With PBEsol on HSE06 geometries, we obtain for Cl on O's site next to Y on Zr's site in monoclinic ZrO2 (space group P21/c) (charge -1, spin 1/2, on the O site with 3 Zr at a mean 2.09 Å, about C1 symmetry, nucleus: Zr with 7 O at 2.06 to 2.29 Å, 3.11 Å from the atom with the most spin) (remark: hardly checked against measurements for such a metal; much of the isotropic part may be the PAW potential's error; the isotropic part is numerically unsure by about 3 MHz; the orbital term is left out, and may be large; the isotropic part lacks core polarization) an isotropic ⁹¹Zr hyperfine coupling a of 23.4 MHz.